Calculated properties

At the r²SCAN+rVV10 level, the 155Gd Mössbauer effect in Gd6NiCl10 (P-1) shows a mean isomer shift δ with respect to a source in SmPd3 of 0.52 mm/s.
At the r2SCAN level, LaYIrZn (F-43m) shows a L* of 70, a colour parameter a* of 0.00, a CIELAB b* of -10 and a chroma C* of 10.
According to r²SCAN+rVV10, RbScI4 (C2/c) has a Rb-site Vzz of -2.97 ×10²¹ V/m², a Rb quadrupolar asymmetry parameter ηQ of 0.94, a Rb NQCC (absolute value) of 9.59 MHz, a Rb NQR frequency ν_NQR (highest line) of 5.46 MHz, a Sc-site Vzz of 1.16 ×10²¹ V/m² and a Sc quadrupolar asymmetry parameter ηQ of 0.29.
According to r2SCAN, Ta3Fe8In (P3m1) has a shear modulus of 90.8 GPa, a Young modulus of 232 GPa, a Poisson ratio of 0.28, a ρ_calc of 11.2 g/cm3, a bulk modulus −V(∂P/∂V) of 175 GPa and a universal elastic anisotropy (AU) of 0.16.
According to r2SCAN, La5RhGe2 (Pbam) has an electronic DOS at the Fermi energy of 0.68 per eV per atom.
According to r2SCAN, Ag2CuCoO4 (P2/m) has a TCW of -95 K.
At the r2SCAN level, Rh2Pt2Zn (C2/m) shows a ΔEf of -0.23 eV atom⁻¹.
According to r²SCAN shifted to the HSE06 gap, SrPt(PO4)2 (C2/c) has an energy at which direct absorption first reaches 1 per micrometre of 3.92 eV, a calculated onset–gap separation (E_onset − E_gap) of 0.47 eV, an energy at which direct absorption first reaches 10 per micrometre of 4.89 eV, a direct contribution to the absorption coefficient at 589 nm of 0.00 per μm and a theoretical maximum power conversion efficiency of a 0.5 μm thick solar cell from direct absorption of 0.1 %.
According to r2SCAN, Ti2Pd2Sn (R-3m) has an absorption cross section per unit volume of a small sphere in water from 400 to 700 nm of 13 μm²/μm³ and an absorption cross section per unit volume of a small sphere in water from 700 to 1350 nm of 4.5 μm²/μm³.
According to r²SCAN+U, W2O5 (tungsten pentoxide) (P2/m) (remark: metallic, and in good metals electrons carry most of the heat) has a Pugh ratio (K/G) of 2.65, a longitudinal sound velocity of 6.37 km s⁻¹, a transverse elastic wave velocity vt of 3.19 km s⁻¹, an average acoustic velocity of 3.58 km s⁻¹, a Debye temperature of 448 K and a κL,min of 1.3 W/(m·K).
According to r²SCAN+rVV10, K2TcOCl5 (Pnma) has a number of electrons in occupied 3p states per Cl atom of 5.5 and a mean energy of the filled chlorine 3p states measured from the valence band edge of -2.68 eV.
At the r2SCAN level, SrAgGe (P-6m2) shows a reflectance trough wavelength of 550 nm and a reflectivity at the dip wavelength of 43 %.